Crystal; Space group; Case; Functional; Result
La6SnO12; P-1; 119Sn Mössbauer spectrum; r2SCAN meta-GGA; "isomer shift against CaSnO3 or SnO2 (Sn) 0.20 mm/s; quadrupole splitting (Sn) -0.73 mm/s; field gradient Vzz (Sn) 8.75 ×10²¹ V/m²; field gradient's asymmetry (Sn) 0.14"
Ag₅Ga₄Sn; #12; 119Sn Mössbauer parameters; r2SCAN meta-GGA; "isomer shift against CaSnO3 or SnO2 (Sn) 2.55 mm/s; quadrupole splitting (Sn) 0.92 mm/s; field gradient Vzz (Sn) -10.4 ×10²¹ V/m²; field gradient's asymmetry (Sn) 0.64"
Sn₃IrS₈; #166; 119Sn Mössbauer parameters; r2SCAN+rVV10; "isomer shift against CaSnO3 or SnO2 (Sn) 1.34 mm/s; quadrupole splitting (Sn) 0.51 mm/s; field gradient Vzz (Sn) -5.93 ×10²¹ V/m²; field gradient's asymmetry (Sn) 0.48"
Y₂Al₂Sn; #65; 119Sn Mössbauer parameters; r2SCAN meta-GGA; "isomer shift against CaSnO3 or SnO2 (Sn) 1.89 mm/s; quadrupole splitting (Sn) 1.44 mm/s; field gradient Vzz (Sn) -17.3 ×10²¹ V/m²; field gradient's asymmetry (Sn) 0.17"
UNi₄Sn; #216; 119Sn Mössbauer parameters; r2SCAN meta-GGA; "isomer shift against CaSnO3 or SnO2 (Sn) 1.72 mm/s; quadrupole splitting (Sn) -0.11 mm/s; field gradient Vzz (Sn) 1.28 ×10²¹ V/m²; field gradient's asymmetry (Sn) 0.00"
La₃CoSn; #2; 119Sn Mössbauer parameters; r2SCAN meta-GGA; "isomer shift against CaSnO3 or SnO2 (Sn) 1.83 mm/s; quadrupole splitting (Sn) -0.56 mm/s; field gradient Vzz (Sn) 6.10 ×10²¹ V/m²; field gradient's asymmetry (Sn) 0.84"
NiSnF₆; #148; 119Sn Mössbauer parameters; r2SCAN meta-GGA; "isomer shift against CaSnO3 or SnO2 (Sn) -0.32 mm/s; quadrupole splitting (Sn) 0.08 mm/s; field gradient Vzz (Sn) -0.98 ×10²¹ V/m²; field gradient's asymmetry (Sn) 0.00"
Sc₃SnB; #221; 119Sn Mössbauer parameters; r2SCAN meta-GGA; "isomer shift against CaSnO3 or SnO2 (Sn) 1.66 mm/s; quadrupole splitting (Sn) 0.00 mm/s"
CaSn₂Sb₂; #166; 119Sn Mössbauer parameters; r2SCAN+rVV10; "isomer shift against CaSnO3 or SnO2 (Sn) 2.78 mm/s; quadrupole splitting (Sn) 0.31 mm/s; field gradient Vzz (Sn) -3.72 ×10²¹ V/m²; field gradient's asymmetry (Sn) 0.00"
SnMo₅O₈; #14; 119Sn Mössbauer parameters; r2SCAN meta-GGA; "isomer shift against CaSnO3 or SnO2 (Sn) 3.69 mm/s; quadrupole splitting (Sn) 1.81 mm/s; field gradient Vzz (Sn) -21.6 ×10²¹ V/m²; field gradient's asymmetry (Sn) 0.22"
CuScSnS₃; #36; 119Sn Mössbauer parameters; r2SCAN meta-GGA; "isomer shift against CaSnO3 or SnO2 (Sn) 3.77 mm/s; quadrupole splitting (Sn) 0.70 mm/s; field gradient Vzz (Sn) -8.41 ×10²¹ V/m²; field gradient's asymmetry (Sn) 0.02"
Ni8SnAs2; P-1; 119Sn Mössbauer spectrum; r2SCAN meta-GGA; "isomer shift against CaSnO3 or SnO2 (Sn) 1.40 mm/s; quadrupole splitting (Sn) -1.51 mm/s; field gradient Vzz (Sn) 18.1 ×10²¹ V/m²; field gradient's asymmetry (Sn) 0.19"